* methylated a-SiO<sub>2</sub> representing SiOCH, with surface densities of 2.8 nm⁻² for Si-CH<sub>3</sub> and 1.4 nm⁻² for OH, ethanol adsorbed, 1.45 nm² periodic slab model: rev-vdW-DF2//r2SCAN+rVV10 (remark: not checked against measurements; one patch of a glass that a learned potential made; the slab may have a lower form) molecular adsorption energy (negative if bound) -0.73 eV